Formula & Space group & System & Method & Remark & Result \\
\hline
PtPb4 & P4/nbm & (100) surface, 13.4 Å film & PET-OMat-S (machine-learned potential) & - & surface energy 0.5 J/m2 \\
Y2Re4SiGeC2 & Amm2, no. 38 & - & PET-OMat-S (machine-learned potential) & - & formation energy -0.4 eV/atom \\
MgZnO2 & P4/mmm, no. 123 & (110) facet, 6.4-Å-thick slab & DFT (PBE) & - & mean distance to the nearest neighbour 2.130 Å; distance between the film's outermost nuclei 4.394 Å; shortest distance between two atoms 2.102 Å \\
SnPb3Se2Te2 & C2/m, no. 12 & (100) facet, 14.4-Å-thick slab & DFT (PBE) & doubtful: it includes the strain energy of another functional's geometry & surface energy 0.3 J/m2 \\